{"formula": "a-InGaZnO4 (cooling rate 3 K/ps)", "case": "O atom (bonded to 3 Ga; 3.09 Å from the defect) at an O vacancy (charge +2; the missing O was bonded to 2 In and 1 Zn; nearest metals In at 2.2 Å, Zn at 2.5 Å, Ga at 2.9 Å, In at 3.4 Å and Zn at 3.5 Å)", "xc": "LAK on r2SCAN geometries", "remark": "such values missed their lab check; a learned potential made the glass", "NQCC C_Q for ¹⁷O [MHz]": 5.61}